Relaxed structures from a DFT study of one CO molecule in amorphous TiSi2O6

They can include metastable forms, forms that only their symmetry keeps from distorting, and reference structures, such as a clean host or a free molecule. Many lattices were held, and may come from another functional. Learned potentials proposed many of the starting structures, and made any amorphous part.

A cell of the film (72 O, 24 Si and 12 Ti atoms), relaxed in r2SCAN+rVV10:
108
Lattice="11.4199 -0.3749 0.1033 -0.3568 11.3142 0.1828 0.1033 0.1897 11.7594" pbc="T T T"
O 1.373 9.552 0.248
O 3.034 7.477 0.439
O 0.314 4.194 0.511
O 7.371 3.631 0.584
O 4.313 0.828 0.811
O 10.198 7.288 0.791
Si 2.786 9.024 0.811
O 9.425 9.768 0.752
O 6.201 10.911 0.789
O 8.924 1.287 1.029
Si 3.486 2.182 1.007
O 4.402 3.364 1.651
O 5.13 5.98 1.698
O 7.797 6.726 1.807
O 2.236 1.855 1.99
Si 0.582 4.705 2.028
Ti 9.143 10.989 1.998
O 2.135 5.239 2.117
Ti 7.447 2.82 2.155
Ti 9.625 6.701 2.435
O 2.796 9.208 2.408
Si 6.255 11.086 2.416
O 6.531 1.34 2.619
O 10.858 5.37 2.571
Ti 3.761 4.693 2.753
O 7.698 10.519 2.923
O 10.851 -0.013 2.955
Ti 6.623 6.22 3.01
O 0.498 3.452 3.076
O 5.091 10.258 3.096
O 8.971 3.027 3.173
Si 1.801 2.543 3.408
O 6.754 4.165 3.35
O 10.151 8.014 3.573
Si 3.63 9.848 3.635
O 3.033 3.455 3.917
O 8.516 5.885 4.033
O 6.342 7.693 4.049
O 4.661 5.553 4.165
O 2.832 11.093 4.24
Ti 8.319 4.161 4.394
Ti 11.404 -0.067 4.646
O 1.42 1.483 4.596
O 3.967 8.717 4.756
Si 10.651 8.115 5.11
O -0.024 9.932 5.175
Si 5.426 8.197 5.296
O 0.328 7.349 5.371
Ti 3.198 0.607 5.743
Si 4.205 5.699 5.725
O 10.184 0.488 5.838
O 2.614 6.008 5.753
O 4.917 0.175 6.061
O 8.346 3.549 6.107
O 9.367 8.087 6.127
O 6.139 9.365 6.177
O 5.082 6.948 6.279
Si 1.458 6.888 6.448
O 3.088 2.248 6.575
O 4.611 4.408 6.583
O 2.06 10.786 7.079
O 2.111 8.155 7.189
Si 5.358 10.407 7.163
Si 4.095 3.142 7.443
Si 10.006 0.394 7.45
O 0.736 5.937 7.533
Si 8.744 3.257 7.635
O 8.988 1.631 7.846
O 5.36 2.218 7.87
Ti 9.031 8.348 7.883
Si 2.598 9.498 7.922
O 9.947 4.254 8.048
O 4.219 9.588 8.008
O 9.247 10.196 8.072
O 6.417 11.19 8.113
O 11.406 0.817 8.182
Si 10.833 5.531 8.549
O 10.094 6.978 8.502
O 7.417 7.782 8.519
O 7.509 3.446 8.652
O 3.415 3.703 8.813
Ti 6.534 1.394 8.923
O 1.966 9.501 9.407
Si 0.222 1.465 9.657
O 0.598 3.003 9.997
O 5.382 0.622 10.106
O 11.278 5.207 10.079
Si 7.313 7.329 10.098
O 1.305 0.414 10.211
Si 3.949 3.893 10.32
O 7.62 5.735 10.262
O 5.554 3.582 10.394
O 10.217 0.796 10.524
O 7.7 1.805 10.494
Ti 7.301 3.972 10.502
O 10.912 9.093 10.465
Si 0.976 10.107 10.518
O 3.825 5.418 10.838
O 5.872 7.573 10.806
O 8.466 8.255 10.768
Si 11.252 3.826 10.897
O 9.673 3.333 10.962
Si 9.137 1.789 11.188
O 3.129 2.898 11.301
Si 5.245 0.035 11.59
Si 9.802 8.653 11.575
Ti 4.599 6.722 11.802
O 4.082 9.963 11.777

A cell of the film with one added CO (1 C, 73 O, 24 Si and 12 Ti atoms), relaxed in r2SCAN+rVV10:
110
Lattice="11.795 0.0352 -0.0403 0.0325 11.7829 0.3446 -0.0397 0.3433 11.582" pbc="T T T"
O 5.928 0.82 0.17
Si 5.576 5.555 0.367
Si 4.371 0.48 0.529
O 3.56 1.859 0.473
C 8.563 8.491 0.547
Si 7.375 0.379 0.769
O 10.921 1.568 0.821
Si 9.539 2.373 0.839
Si 0.119 0.235 0.945
O 4.599 4.481 1.049
O 1.703 4.18 1.065
O 2.999 7.279 1.146
O 0.421 7.86 1.083
O 8.263 1.579 1.46
Ti 3.291 3.314 1.505
O 9.629 3.854 1.452
O 6.1 6.563 1.534
O 1.391 0.541 1.913
O 11.072 10.851 1.913
O 10.819 6.067 2.249
O 7.065 11.096 2.288
O 4.472 11.635 2.404
Si 11.725 7.373 2.509
Si 9.685 4.988 2.613
O 8.265 5.717 2.737
O 2.68 9.573 2.759
Ti 2.851 7.819 2.891
Si 6.76 6.235 2.98
O 3.412 2.724 3.156
O 10.886 8.553 3.225
Si 5.791 11.257 3.312
O 1.284 7.05 3.403
Si 11.07 10.154 3.387
Ti 2.179 11.198 3.491
O 5.854 5.116 3.716
O 6.819 7.558 3.931
O 6.027 0.685 4.002
O 10.063 4.256 4.003
O 4.228 7.558 4.031
O 5.553 9.88 4.079
O 0.636 10.544 4.207
O 9.821 10.667 4.247
O 3.077 0.26 4.402
O 7.12 3.037 4.558
Si 5.537 8.341 4.559
O 8.512 0.853 4.934
Ti 3.337 2.034 4.911
Si 7.039 1.483 5.006
Si 5.963 4.114 4.977
O 1.661 2.581 5.278
O 4.631 3.328 5.397
Si 10.371 4.822 5.475
O 11.254 6.22 5.462
Si 9.355 11.295 5.641
O 9.079 5.493 6.223
O 5.544 8.311 6.174
O 6.425 4.973 6.288
O 11.068 3.686 6.368
O 8.389 10.204 6.351
O 6.476 1.416 6.507
O 10.594 11.679 6.602
O 3.698 1.295 6.785
Ti 0.87 2.911 6.837
Ti 10.357 7.088 6.798
O 4.311 10.447 7.143
O 8.457 7.689 7.229
O 11.032 8.712 7.268
Ti 7.518 5.851 7.384
Si 5.207 9.164 7.519
Si 11.042 0.344 7.736
O 0.441 1.377 7.705
Si 8.152 9.271 7.652
O 2.005 3.968 7.752
Ti 5.499 1.927 7.97
Si 3.799 11.72 8.01
O 6.653 9.53 8.16
O 10.864 6.186 8.262
O 9.77 1.004 8.513
O 3.746 5.825 8.477
O 6.312 6.585 8.537
O 4.485 3.313 8.622
O 4.387 8.317 8.627
O 4.968 0.377 8.706
Si 3.234 4.315 8.744
O 8.181 4.723 8.674
Si 10.802 9.358 8.766
O 9.191 9.667 8.832
O 11.562 10.788 8.891
O 2.496 11.366 8.894
O 7.05 2.104 9.047
Si 4.824 6.836 9.119
Ti 8.528 1.492 9.7
O 11.239 8.314 9.903
Ti 11.091 6.452 10.014
O 2.617 4.291 10.255
Ti 8.346 4.812 10.431
O 11.729 4.734 10.503
Ti 2.091 11.042 10.627
O 9.425 6.21 10.708
O 4.843 6.716 10.735
O 9.07 3.012 10.824
O 1.985 9.253 10.839
O 1.373 6.612 10.856
Si 1.421 4.941 11.113
O 6.827 5.097 11.319
O 7.65 8.932 11.409
O 0.692 11.95 11.413
O 8.27 12.084 11.402
O 3.579 11.533 11.531
Si 1.707 7.965 11.754

A cell of the film with one added CO (1 C, 73 O, 24 Si and 12 Ti atoms), relaxed in r2SCAN+rVV10:
110
Lattice="11.795 0.0352 -0.0403 0.0325 11.7829 0.3446 -0.0397 0.3433 11.582" pbc="T T T"
O 5.937 0.819 0.182
Si 5.582 5.535 0.364
Si 4.38 0.476 0.533
O 3.569 1.856 0.474
Si 7.384 0.39 0.79
O 10.928 1.571 0.823
Si 9.549 2.381 0.838
Si 0.122 0.236 0.944
O 1.707 4.178 1.063
O 4.605 4.473 1.061
O 3.01 7.276 1.142
O 0.434 7.861 1.081
O 9.645 3.863 1.445
O 8.269 1.601 1.466
Ti 3.292 3.307 1.506
O 6.112 6.556 1.521
O 1.395 0.539 1.913
O 11.072 10.855 1.914
O 10.832 6.069 2.246
O 7.081 11.132 2.333
O 4.475 11.633 2.409
Si 11.739 7.374 2.508
Si 9.697 4.992 2.609
O 8.279 5.725 2.736
O 2.692 9.573 2.749
Ti 2.862 7.821 2.885
Si 6.771 6.238 2.972
O 3.409 2.711 3.155
O 10.882 8.553 3.204
Si 5.788 11.27 3.331
O 1.293 7.059 3.408
Si 11.076 10.152 3.385
Ti 2.187 11.194 3.488
O 5.866 5.12 3.71
O 6.826 7.565 3.918
O 5.994 0.696 4.035
O 10.073 4.256 3.997
O 4.238 7.559 4.025
O 5.558 9.885 4.09
O 0.646 10.53 4.202
O 9.83 10.659 4.251
O 3.078 0.25 4.406
O 7.126 3.038 4.554
Si 5.545 8.342 4.555
O 8.5 0.839 4.918
Ti 3.349 2.025 4.911
Si 7.037 1.488 5.014
Si 5.969 4.116 4.971
O 1.673 2.569 5.284
O 4.635 3.331 5.385
Si 10.379 4.822 5.47
O 11.26 6.221 5.459
Si 9.353 11.292 5.64
O 9.085 5.491 6.216
O 5.55 8.3 6.171
O 6.429 4.974 6.283
O 11.076 3.685 6.36
O 8.393 10.199 6.352
O 6.5 1.436 6.524
O 10.587 11.688 6.602
O 3.72 1.287 6.784
Ti 0.873 2.904 6.836
Ti 10.36 7.086 6.797
O 4.31 10.433 7.143
O 8.459 7.683 7.227
O 11.027 8.712 7.268
Ti 7.526 5.844 7.38
Si 5.21 9.152 7.515
Si 11.038 0.343 7.739
O 0.439 1.374 7.708
Si 8.157 9.263 7.651
O 2.009 3.957 7.756
Ti 5.51 1.917 7.986
Si 3.808 11.711 8.01
O 6.656 9.527 8.155
O 10.868 6.184 8.259
O 9.768 0.999 8.521
O 3.75 5.814 8.466
O 6.318 6.571 8.536
O 4.489 3.302 8.627
O 4.4 8.306 8.632
O 4.981 0.357 8.707
Si 3.238 4.305 8.744
O 8.19 4.713 8.666
Si 10.802 9.354 8.769
O 9.189 9.661 8.837
O 11.56 10.786 8.888
O 2.502 11.368 8.892
O 7.05 2.095 9.076
Si 4.829 6.818 9.114
Ti 8.534 1.486 9.716
O 11.252 8.31 9.899
Ti 11.095 6.45 10.013
O 2.627 4.29 10.257
Ti 8.351 4.811 10.424
O 11.738 4.733 10.498
Ti 2.096 11.044 10.627
O 9.432 6.203 10.706
O 4.841 6.691 10.731
O 9.083 3.015 10.822
O 1.997 9.253 10.836
O 1.382 6.611 10.854
Si 1.429 4.941 11.112
C 6.939 8.952 11.117
O 6.827 5.073 11.314
O 0.693 11.948 11.412
O 8.286 12.088 11.428
O 6.244 9.766 11.502
O 3.578 11.539 11.532
Si 1.719 7.964 11.748

A cell of the film with one added CO (1 C, 73 O, 24 Si and 12 Ti atoms), relaxed in r2SCAN+rVV10:
110
Lattice="11.795 0.0352 -0.0403 0.0325 11.7829 0.3446 -0.0397 0.3433 11.582" pbc="T T T"
O 5.926 0.825 0.176
Si 5.588 5.553 0.364
Si 4.37 0.486 0.532
O 3.559 1.865 0.474
Si 7.375 0.381 0.774
O 10.923 1.563 0.818
Si 9.543 2.372 0.835
Si 0.116 0.227 0.946
O 1.702 4.185 1.054
O 4.606 4.489 1.056
O 3.005 7.285 1.144
O 0.43 7.87 1.083
O 9.639 3.853 1.445
O 8.266 1.584 1.459
Ti 3.29 3.323 1.502
O 6.13 6.567 1.518
O 1.388 0.529 1.915
O 11.062 10.849 1.919
O 10.83 6.065 2.233
O 7.063 11.108 2.301
O 4.467 11.638 2.406
Si 11.737 7.368 2.506
Si 9.698 4.986 2.606
O 8.282 5.719 2.739
O 2.685 9.57 2.768
Ti 2.86 7.817 2.891
Si 6.778 6.244 2.972
O 3.398 2.727 3.151
O 10.884 8.545 3.211
Si 5.784 11.263 3.317
O 1.291 7.039 3.401
Si 11.066 10.146 3.39
Ti 2.174 11.191 3.499
O 5.869 5.126 3.709
O 6.841 7.566 3.925
O 6.006 0.69 4.013
O 10.081 4.254 3.995
O 4.262 7.538 3.991
O 5.551 9.881 4.08
O 0.63 10.534 4.212
O 9.813 10.644 4.255
O 3.068 0.263 4.404
Si 5.548 8.339 4.546
O 7.12 3.04 4.551
O 8.503 0.847 4.912
Ti 3.336 2.037 4.907
Si 7.035 1.487 5.002
Si 5.965 4.12 4.968
O 1.662 2.585 5.285
O 4.629 3.336 5.38
O 11.243 6.239 5.448
Si 10.374 4.832 5.466
Si 9.349 11.296 5.639
O 9.072 5.496 6.204
O 2.311 8.252 6.169
O 5.537 8.303 6.162
O 6.418 4.972 6.287
O 11.075 3.707 6.368
O 8.383 10.221 6.37
O 6.488 1.427 6.509
O 10.591 11.698 6.589
O 3.707 1.294 6.78
Ti 0.869 2.918 6.842
Ti 10.334 7.099 6.787
C 1.826 7.599 6.965
O 4.307 10.443 7.138
O 8.439 7.692 7.211
O 10.976 8.739 7.253
Ti 7.52 5.847 7.378
Si 5.199 9.157 7.507
Si 11.031 0.352 7.729
O 0.433 1.384 7.708
Si 8.142 9.27 7.657
O 2.012 3.969 7.754
Ti 5.503 1.918 7.973
Si 3.799 11.717 8.004
O 6.64 9.523 8.158
O 10.823 6.196 8.251
O 9.757 1.008 8.504
O 3.779 5.81 8.462
O 6.331 6.591 8.542
O 4.486 3.297 8.625
O 4.386 8.305 8.618
O 4.97 0.365 8.701
Si 3.245 4.31 8.742
O 8.188 4.719 8.665
Si 10.778 9.363 8.767
O 9.164 9.65 8.857
O 11.54 10.792 8.882
O 2.493 11.366 8.887
O 7.045 2.103 9.059
Si 4.84 6.83 9.117
Ti 8.524 1.488 9.703
O 11.252 8.316 9.885
Ti 11.092 6.456 9.999
O 2.633 4.305 10.254
Ti 8.353 4.812 10.424
O 11.742 4.739 10.474
Ti 2.095 11.046 10.625
O 9.434 6.208 10.707
O 4.851 6.713 10.732
O 9.076 3.01 10.82
O 1.995 9.257 10.835
O 1.376 6.62 10.854
Si 1.427 4.949 11.102
O 6.829 5.084 11.309
O 0.689 11.939 11.415
O 8.266 12.082 11.406
O 3.58 11.542 11.529
Si 1.713 7.97 11.75

A cell of the film with one added CO (1 C, 73 O, 24 Si and 12 Ti atoms), relaxed in r2SCAN+rVV10:
110
Lattice="11.795 0.0352 -0.0403 0.0325 11.7829 0.3446 -0.0397 0.3433 11.582" pbc="T T T"
O 5.932 0.814 0.178
Si 5.595 5.551 0.382
Si 4.374 0.49 0.542
O 3.571 1.873 0.493
Si 7.38 0.388 0.787
O 10.917 1.577 0.82
Si 9.538 2.386 0.84
Si 0.113 0.245 0.946
O 1.686 4.204 1.085
O 4.596 4.507 1.08
O 2.995 7.299 1.101
O 0.413 7.867 1.06
O 9.637 3.866 1.447
O 8.26 1.601 1.467
Ti 3.282 3.335 1.512
O 6.151 6.567 1.527
O 1.381 0.556 1.918
O 11.064 10.862 1.914
O 10.838 6.065 2.244
O 7.072 11.127 2.325
O 4.474 11.643 2.416
Si 11.733 7.38 2.492
Si 9.705 4.988 2.617
O 2.676 9.6 2.716
O 8.293 5.725 2.769
Ti 2.861 7.848 2.838
Si 6.788 6.251 2.985
O 3.393 2.738 3.16
O 10.873 8.554 3.192
Si 5.791 11.286 3.336
O 1.298 7.083 3.38
Si 11.066 10.153 3.382
Ti 2.172 11.207 3.487
O 5.869 5.139 3.72
O 4.263 7.596 3.941
O 6.845 7.581 3.927
O 6 0.727 4.021
O 10.089 4.239 3.998
O 5.575 9.912 4.118
O 0.636 10.531 4.201
O 9.817 10.652 4.25
O 3.066 0.264 4.401
Si 5.551 8.357 4.539
O 7.137 3.062 4.574
O 8.503 0.85 4.906
Ti 3.35 2.037 4.912
Si 7.043 1.505 5.013
Si 5.967 4.132 4.979
O 1.684 2.592 5.311
O 4.642 3.328 5.387
O 11.224 6.245 5.422
Si 10.375 4.826 5.467
Si 9.343 11.296 5.635
O 2.602 6.159 5.876
O 9.074 5.478 6.215
O 5.503 8.272 6.152
O 6.403 4.996 6.296
O 11.098 3.72 6.376
O 8.374 10.215 6.355
O 6.509 1.434 6.523
C 2.053 6.928 6.505
O 10.581 11.689 6.593
O 3.732 1.272 6.778
Ti 10.34 7.103 6.778
Ti 0.879 2.912 6.862
O 4.264 10.399 7.133
O 8.444 7.687 7.202
O 10.988 8.73 7.254
Ti 7.527 5.838 7.383
Si 5.177 9.124 7.5
Si 8.132 9.264 7.642
Si 11.024 0.343 7.731
O 0.426 1.373 7.706
O 2.014 3.931 7.822
Ti 5.509 1.876 7.991
Si 3.797 11.69 7.998
O 6.623 9.506 8.132
O 10.86 6.189 8.231
O 9.753 1.004 8.507
O 3.814 5.749 8.523
O 6.354 6.585 8.569
O 4.377 8.262 8.611
O 4.989 0.304 8.686
O 4.477 3.227 8.686
O 8.176 4.681 8.655
Si 3.255 4.26 8.804
Si 10.773 9.356 8.763
O 9.157 9.648 8.84
O 11.532 10.786 8.888
O 2.488 11.386 8.892
O 7.042 2.069 9.085
Si 4.858 6.807 9.139
Ti 8.533 1.479 9.72
O 11.231 8.305 9.884
Ti 11.085 6.444 9.986
O 2.631 4.282 10.311
Ti 8.335 4.803 10.413
O 11.732 4.732 10.492
Ti 2.09 11.061 10.627
O 9.417 6.2 10.675
O 9.073 3.015 10.823
O 1.366 6.615 10.835
O 4.871 6.727 10.755
O 1.968 9.269 10.811
Si 1.413 4.948 11.127
O 6.819 5.063 11.32
O 0.688 11.961 11.414
O 8.284 12.08 11.431
O 3.575 11.55 11.539
Si 1.693 7.977 11.719

A cell of the film with one added CO (1 C, 73 O, 24 Si and 12 Ti atoms), relaxed in r2SCAN+rVV10:
110
Lattice="11.795 0.0352 -0.0403 0.0325 11.7829 0.3446 -0.0397 0.3433 11.582" pbc="T T T"
O 5.896 0.905 0.17
Si 5.569 5.636 0.369
Si 4.338 0.575 0.529
O 3.532 1.957 0.476
Si 7.344 0.473 0.777
O 10.887 1.659 0.823
Si 9.507 2.466 0.833
Si 0.085 0.326 0.941
O 0.399 7.947 1.049
O 1.673 4.297 1.071
O 4.584 4.579 1.067
O 2.982 7.385 1.094
O 9.599 3.951 1.435
O 8.228 1.682 1.457
Ti 3.261 3.417 1.501
O 6.111 6.657 1.518
O 1.355 0.633 1.91
O 11.038 10.941 1.908
O 10.815 6.145 2.223
O 7.033 11.209 2.312
O 4.435 11.727 2.404
Si 11.714 7.456 2.478
Si 9.674 5.078 2.6
O 8.267 5.827 2.745
O 2.652 9.674 2.72
Ti 2.84 7.923 2.836
Si 6.759 6.341 2.972
O 3.373 2.816 3.147
O 10.859 8.63 3.182
Si 5.751 11.366 3.322
O 1.278 7.148 3.365
Si 11.044 10.229 3.375
Ti 2.148 11.287 3.482
O 5.852 5.221 3.709
O 6.809 7.668 3.919
O 5.962 0.804 4.01
O 10.053 4.336 3.984
O 4.226 7.661 3.962
O 5.528 9.989 4.098
O 0.61 10.613 4.195
O 9.792 10.719 4.244
O 3.04 0.347 4.394
Si 5.516 8.439 4.539
O 7.109 3.136 4.555
O 8.468 0.918 4.884
Ti 3.323 2.122 4.901
Si 7.011 1.581 4.997
Si 5.946 4.21 4.965
O 1.655 2.674 5.292
O 4.617 3.414 5.372
O 11.201 6.333 5.421
Si 10.347 4.916 5.455
Si 9.312 11.37 5.623
C 2.312 6.612 6.085
O 9.047 5.57 6.205
O 5.484 8.37 6.153
O 6.386 5.066 6.285
O 8.344 10.291 6.347
O 11.064 3.803 6.357
O 6.481 1.514 6.509
O 2.134 7.673 6.459
O 10.544 11.773 6.583
O 3.702 1.368 6.769
Ti 0.848 3.002 6.841
Ti 10.31 7.185 6.774
O 4.251 10.502 7.133
O 8.415 7.77 7.206
O 10.971 8.809 7.245
Ti 7.496 5.925 7.376
Si 5.154 9.222 7.502
Si 8.107 9.349 7.641
Si 10.996 0.431 7.718
O 0.396 1.462 7.685
O 1.979 4.017 7.806
Ti 5.482 1.981 7.973
Si 3.771 11.79 7.994
O 6.602 9.596 8.137
O 10.847 6.276 8.225
O 9.728 1.089 8.502
O 3.754 5.863 8.494
O 6.306 6.664 8.545
O 4.354 8.367 8.617
O 4.955 0.418 8.685
O 4.46 3.347 8.65
O 8.157 4.784 8.657
Si 3.222 4.362 8.777
Si 10.754 9.443 8.751
O 9.139 9.736 8.83
O 11.512 10.875 8.873
O 2.461 11.478 8.883
O 7.018 2.169 9.065
Si 4.815 6.899 9.124
Ti 8.501 1.566 9.707
O 11.217 8.395 9.873
Ti 11.069 6.534 9.981
O 2.611 4.372 10.29
Ti 8.323 4.892 10.414
O 11.714 4.822 10.486
Ti 2.058 11.148 10.615
O 9.403 6.292 10.674
O 4.835 6.797 10.739
O 9.049 3.095 10.814
O 1.353 6.704 10.821
O 1.95 9.356 10.802
O 8.21 0.383 11.072
Si 1.398 5.038 11.113
O 6.806 5.163 11.313
O 0.656 12.046 11.407
O 3.544 11.634 11.526
Si 1.68 8.062 11.71

A cell of the film with one added CO (1 C, 73 O, 24 Si and 12 Ti atoms), relaxed in r2SCAN+rVV10:
110
Lattice="11.795 0.0352 -0.0403 0.0325 11.7829 0.3446 -0.0397 0.3433 11.582" pbc="T T T"
O 5.959 0.806 0.227
Si 5.579 5.541 0.352
O 3.574 1.815 0.467
Si 4.4 0.447 0.558
O 10.956 1.508 0.698
Si 7.411 0.37 0.823
Si 9.597 2.343 0.845
Si 0.121 0.167 0.952
O 1.719 4.144 1.148
O 4.612 4.473 1.056
O 0.539 7.927 1.11
O 3.083 7.26 1.17
O 8.325 1.562 1.494
Ti 3.33 3.276 1.502
O 9.728 3.804 1.493
O 6.138 6.561 1.495
O 1.385 0.485 1.929
O 11.018 10.852 1.973
O 10.916 6.057 2.135
O 7.093 11.119 2.369
O 4.482 11.611 2.438
Si 11.802 7.36 2.489
Si 9.768 5.014 2.568
O 8.355 5.764 2.637
O 2.73 9.53 2.829
Si 6.839 6.234 2.924
Ti 2.906 7.777 2.922
O 3.516 2.655 3.131
O 10.904 8.497 3.192
O 1.33 7.005 3.414
Si 11.055 10.094 3.418
Si 5.793 11.245 3.36
O 10.899 1.675 3.497
Ti 2.175 11.157 3.521
O 5.993 5.062 3.649
O 6.869 7.538 3.905
O 10.135 4.387 4.009
O 5.965 0.668 4.084
O 4.284 7.504 4.062
O 5.576 9.849 4.101
O 0.624 10.493 4.224
O 9.805 10.494 4.338
O 3.009 0.257 4.436
C 11.376 1.668 4.529
O 7.228 2.971 4.546
Si 5.593 8.305 4.567
O 8.474 0.702 4.936
Ti 3.453 2.027 4.907
Si 6.088 4.081 4.928
Si 7.054 1.436 5.042
O 1.884 2.782 5.301
O 4.756 3.301 5.356
Si 10.439 4.918 5.489
O 11.308 6.318 5.529
Si 9.295 11.15 5.703
O 6.522 4.959 6.228
O 5.627 8.28 6.184
O 9.137 5.539 6.254
O 11.139 3.769 6.361
O 8.307 10.099 6.432
O 6.545 1.438 6.56
O 10.506 11.544 6.69
O 3.781 1.257 6.779
Ti 0.886 2.864 6.785
Ti 10.389 7.096 6.906
O 4.348 10.399 7.155
Ti 7.541 5.825 7.401
O 8.478 7.64 7.381
O 11.017 8.728 7.377
Si 5.213 9.094 7.534
O 0.442 1.302 7.605
Si 11.028 0.305 7.764
Si 8.127 9.214 7.776
O 1.935 3.831 7.875
Ti 5.526 1.9 8.014
Si 3.847 11.684 8.012
O 10.935 6.173 8.343
O 6.619 9.431 8.28
O 9.796 1.03 8.547
O 3.673 5.733 8.505
O 6.254 6.477 8.511
O 4.333 8.219 8.567
O 5.017 0.328 8.715
O 4.455 3.242 8.678
O 8.209 4.687 8.669
Si 3.186 4.222 8.817
Si 10.782 9.361 8.878
O 9.166 9.669 8.935
O 2.538 11.357 8.901
O 11.55 10.788 8.979
O 7.058 2.093 9.111
Si 4.772 6.751 9.097
Ti 8.543 1.472 9.744
O 11.227 8.309 10.005
Ti 11.096 6.442 10.101
O 2.601 4.236 10.341
Ti 8.343 4.786 10.431
O 11.714 4.725 10.615
Ti 2.156 10.988 10.636
O 9.407 6.187 10.736
O 4.826 6.683 10.717
O 2.095 9.188 10.798
O 9.07 3.006 10.851
O 1.398 6.579 10.926
Si 1.416 4.91 11.201
O 6.813 5.064 11.297
O 8.287 12.062 11.444
O 0.734 11.81 11.459
O 3.636 11.484 11.553
Si 1.799 7.947 11.768

A cell of the film with one added CO (1 C, 73 O, 24 Si and 12 Ti atoms), relaxed in r2SCAN+rVV10:
110
Lattice="11.7657 0.1765 -0.2044 0.1759 11.9293 0.0032 -0.2019 0.0015 11.8138" pbc="T T T"
O 9.027 7.442 0.313
O 11.722 0.593 0.423
Si 7.576 8.255 0.424
O 7.019 2.144 0.493
O 10.188 10.57 0.568
O 3.597 2.482 0.748
O 9.712 2.514 0.848
Si 4.777 7.386 1.069
O 6.405 7.385 1.104
O 4.237 8.903 1.218
O 7.595 9.691 1.16
Ti 11.562 2.218 1.285
Ti 2.912 10.113 1.387
Si 8.318 2.062 1.466
Ti 8.931 10.687 1.812
O 8.319 0.449 1.899
Si 2.874 2.921 2.121
O 2.542 4.527 2.117
O 1.439 9.281 2.058
O 1.49 2.152 2.307
O 4.233 6.531 2.309
O 3.549 11.44 2.438
C 11.23 4.283 2.532
O 8.03 2.908 2.826
O 11.077 8.262 2.932
Si 2.935 5.83 2.97
O 1.681 6.851 3.05
O 10.934 1.608 3.067
Si 0.936 8.272 3.213
O 4.009 2.65 3.251
O 11.033 5.053 3.34
O 9.004 9.794 3.591
O 6.234 10.901 3.619
O 8.828 7.185 3.888
Si 9.889 8.398 4.019
Ti 4.445 11.231 3.971
Si 7.816 2.37 4.334
O 6.302 1.851 4.443
Si 10.505 1.169 4.532
O 3.34 5.411 4.469
Si 4.727 2.187 4.615
O 8.855 1.163 4.667
O 1.198 8.952 4.675
O 3.883 9.689 4.653
Ti 7.382 10.125 4.691
O 11.106 11.521 4.82
O 5.96 5.642 4.861
Ti 7.379 6.796 4.983
O 4.074 0.76 5.05
O 6.777 8.494 5.143
O 8.108 3.582 5.381
Si 4.566 5.027 5.449
O 10.469 8.758 5.499
O 4.628 3.42 5.657
O 11.063 2.052 5.791
Ti 0.121 9.979 5.836
Ti 2.957 9.324 6.197
O 7.384 11.036 6.225
O 8.284 6.262 6.42
O 1.689 10.591 6.482
O 2.469 7.657 6.75
Ti 8.535 4.508 6.852
O 4.204 5.671 6.881
O 10.314 4.271 7.242
O 1.563 5.253 7.386
O 4.191 9.752 7.425
Si 2.828 6.267 7.505
O 8.569 9.084 7.469
Ti 10.931 2.242 7.614
O 10.95 6.878 7.56
O 11.482 9.893 7.695
Si 7.751 10.464 7.711
Ti 10.225 8.467 7.883
O 11.401 0.554 8.086
O 7.264 4.39 8.12
Ti -0.038 5.126 8.225
O 9.254 2.125 8.34
O 8.658 11.559 8.453
O 6.464 10.182 8.589
O 0.325 3.029 8.946
Si 4.925 9.863 8.858
Si 0.275 10.909 8.926
O 3.135 6.514 9.073
O 1.872 10.907 9.091
Si 8.557 1.005 9.299
Si 7.058 5.194 9.512
O 5.73 6.094 9.491
O 7.115 1.572 9.737
O 8.389 6.117 9.731
O 9.923 8.245 9.668
O 4.696 8.513 9.693
O 4.373 11.089 9.752
Si 4.429 6.944 9.925
O 0.219 5.216 10.025
O 11.399 10.797 10.172
Si 2.886 11.496 10.205
O 2.632 1.159 10.36
Si 0.754 3.706 10.428
O 2.39 3.713 10.45
O 4.857 2.598 10.462
Si 8.724 7.522 10.463
O 9.391 0.644 10.634
O 7.324 8.414 10.596
O 6.992 4.1 10.684
Si 6.432 2.585 10.805
Si 3.328 2.496 10.962
Si 10.69 11.648 11.353
O 4.098 6.72 11.492
O 2.456 10.792 11.59
O 0.143 3.063 11.746
